Calculated properties

Q: What does revTPSS give for MoNi (Pm-3m)?
A: The enthalpy of formation is 0.28 eV atom⁻¹.

Task: estimate the HSE06 result for NiRhRu4 (P3m1) (under 2.5 GPa pressure).
Answer: DOS near E_F (about ±0.2 eV) 0.703 states/eV per atom

In the lab, unstrained CsBr (CsCl type, Pm-3m) shows a band gap of 7.3 eV (mostly low-temperature values).
Task: estimate the GW (G₀W₀@r²SCAN) result for CsCl-type CsBr (Pm-3m) (-2.4% biaxial strain in the (110) plane, other dimensions held).
Answer: calculated direct gap E_g,dir 7.097 eV

Q: What does GLLB-SC give for monoclinic Ba2BiO6Ta ((010) in-plane biaxial strain of -3%)?
A: The directionally averaged hole effective mass (harmonic mean) is 0.450 m_e.